Calculated properties

BaIr2O6 (R3)
functional: r²SCAN
rms vibrational amplitude of barium in the c direction at 298 K: 0.089 Å
298 K rms displacement ⟨u_⊥c²⟩^(1/2) of barium atoms: 0.110 Å
rms vibrational amplitude of iridium in the c direction at 298 K: 0.059 Å
298 K rms displacement ⟨u_⊥c²⟩^(1/2) of iridium atoms: 0.060 Å
rms vibrational amplitude of oxygen in the c direction at 298 K: 0.083 Å
298 K rms displacement ⟨u_⊥c²⟩^(1/2) of oxygen atoms: 0.084 Å

K4Ru(NO2)6 (R-3), electrons
functional: HSE06 with spin–orbit coupling
remark: The electrons are so heavy that they may hop rather than move in bands, which the calculation assumes
thermopower S with 1e+18 carriers/cm³ at 300 K: -748 μV K⁻¹
thermopower S with 1e+19 carriers/cm³ at 300 K: -550 μV K⁻¹
thermopower S with 1e+20 carriers/cm³ at 300 K: -352 μV K⁻¹
thermopower S with 1e+21 carriers/cm³ at 300 K: -162 μV K⁻¹